Computed values

According to hybrid DFT (HSE06), a complex of a Zn substitutional and a Co interstitial in Si (charge -1, spin 1, about C3v symmetry, nucleus: Si with 4 Si at 2.34 to 2.39 Å and 1 Co at 2.48 Å, 2.48 Å from the atom with the most spin, mean of 3 alike) (remark: the isotropic part lacks core polarization) has an isotropic hyperfine constant a(²⁹Si) of -5.55 MHz and a ²⁹Si dipolar hyperfine coupling T (A∥ = a_iso + 2T) of -0.58 MHz. According to PBEsol on HSE06 geometries, a complex of a Cl atom occupying a C lattice site and a P atom occupying a Si lattice site in 4H-SiC (4H polytype, charge +1, spin 1/2, on the hexagonal site of C and the hexagonal site of Si, about Cs symmetry, nucleus: Si with 4 C at 1.88 to 1.90 Å, 2.65 Å from the atom with the most spin, mean of 2 alike) (remark: the isotropic part lacks core polarization) has an isotropic hyperfine constant a(²⁹Si) of -27.4 MHz and a ²⁹Si dipolar hyperfine coupling T (A∥ = a_iso + 2T) of -1.20 MHz.